{"compound": "ScInAl", "space_group": "P-6m2", "system": "(11-20) slab, 9.3 Å slab", "method": "r2SCAN+D3(BJ)", "surface energy γ [J m⁻²]": 1.18}
{"compound": "ordered GeS0.5Te0.5", "space_group": "P21/m", "method": "r2SCAN meta-GGA", "computed band-gap energy [eV]": 0.58}
{"compound": "Mg4Au2Zn", "space_group": "R-3m", "system": "neutral Mg vacancy (13-fold site), 28-atom cell", "method": "N12", "electronic density of states near the Fermi level (within about 0.4 eV) [states/eV per atom]": 0.329}
{"compound": "SrPtZn", "space_group": "P4/nmm", "method": "DFT (PBEsol)", "C33 [GPa]": 79.68, "C44 [GPa]": 33.84, "Poisson's ratio (Hill)": 0.332, "aggregate compressional wave velocity VP [km/s]": 3.274, "polycrystalline transverse sound velocity [km/s]": 1.641, "elastic Debye temperature θD [K]": 195.0}
{"compound": "V2Sn", "space_group": "I4/mmm", "system": "(101) slab, 15.2 Å slab", "method": "DFT-LDA", "E_vac − EF [eV]": 3.84}
{"compound": "Rh2CuAl3", "space_group": "P4/mmm", "method": "DFT (PBEsol)", "computed band-gap energy [eV]": 0.00}
{"compound": "NbMoS2Se2", "space_group": "C2/m", "system": "two-dimensional (2D) nanosheet, 1 ML", "method": "rVV10", "computed band-gap energy [eV]": 0.00}
{"compound": "MgCoGe", "space_group": "P4/nmm", "system": "(100) slab, 13.4 Å slab", "method": "r2SCAN meta-GGA", "surface energy γ [J m⁻²]": 1.52}
{"compound": "MnPd5As", "space_group": "P4/mmm", "system": "Ge on the As site, 1 out of 4", "method": "MACE-MPA-0 (machine-learned potential)", "energy of substitution [eV]": -0.16}
{"compound": "Pt2CuGa", "space_group": "I4/mmm", "system": "(100) slab, 7.9 Å slab", "method": "DFT (PBEsol)", "E_vac − EF [eV]": 5.02}
{"compound": "Ni2GaGeO6", "space_group": "R3", "method": "DFT (PBEsol)", "electronic density of states near the Fermi level (within about 0.4 eV) [states/eV per atom]": 0.254, "spin polarisation near the Fermi level [%]": 73.87, "maximum local spin moment [Bohr magnetons]": 1.198}
{"compound": "NaO2Cl", "space_group": "C2/c", "system": "Se on the Cl site, 1 out of 6", "method": "optB88-vdW", "net spin magnetization integrated over the cell [Bohr magnetons]": 1, "maximum local spin moment [Bohr magnetons]": 0.486}